compound  system  method  remark  shortest Rh(adsorbate)–Rh(surface) bond length [Å]  Rh-Cl bond length of the adsorbed species [Å]  Rh-P bond length of the adsorbed species [Å]  longest F-P bond length in the adsorbate [Å]
RhCl(PF3)2 adsorbed on Rh(211) precovered with 7.9 NH per nm²  1.78 nm² cell  rev-vdW-DF2  an adsorbed state may be short-lived; it may split as it lands  2.76  2.48  2.20  1.60